[r2SCAN] melt-quenched amorphous InGaZnO4 (quench rate 270 K/ps), In atom (neighbours O at 2.08, 2.16 and 2.25 Å; nearest metal Ga at 3.14 Å; 3.79 Å from the defect) with the most spin in its sphere at an O vacancy holding one H (charge 0; as H on metal; the missing O was bonded to 2 In, 1 Ga and 1 Zn; nearest metals Ga at 1.8 Å, Zn at 2.0 Å, In at 2.3 Å, In at 3.6 Å and In at 3.7 Å) (remark: not checked against measurements; a learned potential made the glass; this method's Ga and In couplings were 30 to 70% too small in two measured radicals; the isotropic part lacks core polarization; this form is never the stable one in HSE06): ¹¹⁵In isotropic hyperfine coupling constant = 6181 MHz, principal ¹¹⁵In hyperfine coupling constant of least magnitude = 6115 MHz, intermediate-magnitude principal value of the ¹¹⁵In hyperfine tensor = 6119 MHz, largest-magnitude principal value of the ¹¹⁵In hyperfine tensor = 6308 MHz